| Compound | Symmetry | Case | Method | Computed energy band gap [eV] | experiment |
|---|---|---|---|---|---|
| BeCd4S6Zn | Cm | - | GW (G₀W₀@r2SCAN) | 2.92 | - |
| Pb3S4Sn | C2/m | under biaxial strain of +0.75% in the (001) plane | HSE03 | 0.36 | - |
| Si2GeSn | R3m | - | HSE06 | 0.48 | - |
| S2Sn | R-3m | under biaxial strain of +0.8% in the (0001) plane | HSE06+D3(BJ) | 2.06 | unstrained S2Sn (phase not stated): band gap 2.18 eV (bulk) |